Q: What does ωB97M-V/SMD//B3LYP-D4 with no outer waters give for the uncharged aqueous species [Bi(C6H4O2)(OH)(H2O)2] (roughly square pyramidal, singlet, ligand bound by 2 phenolic O; ligand, in any protonation state: catecholate)?
A: The IAO-derived charge on the bismuth atom is 1.70 e, the IAO charge on the benzene-1,2-diolate ligand is -1.30 e, the IAO partial charge of the OH ligand is -0.58 e, the average intrinsic atomic orbital (IAO) charge per coordinated water molecule is 0.09 e and the IAO charge on the most positive H is 0.424 e.